DFT results

1. In on Hf's site near the interface of amorphous HfO2 on amorphous In2O3, 2.2 Å into the amorphous HfO2 from interface 1, at a site bonded to 6 O: r2SCAN meta-GGA (remark: one site in one model; shallow levels aren't counted) stable charge with the Fermi level at the VBM of amorphous In2O3 1 e, stable charge with the Fermi level at the CBM of amorphous In2O3 -1 e